{"formula": "beta-N₄Si₃", "case": "point defect As_Si, charge -3, As relaxed off the site, like an interstitial beside a vacancy", "xc": "r2SCAN meta-GGA", "distance from As to N (the 3rd nearest N among the neighbors of As and of its starting site) [Å]": 2.87, "stretching force constant between As and N (the 3rd nearest N among the neighbors of As and of its starting site) [eV/Å²]": 1.7, "distance from As to N (the 4th nearest N among the neighbors of As and of its starting site) [Å]": 3.69, "stretching force constant between As and N (the 4th nearest N among the neighbors of As and of its starting site) [eV/Å²]": -0.4}